DFT results

Ni4PtRu2Mn (space group No. 123)
functional: LDA
net magnetic moment μ: 0.19 μ_B/atom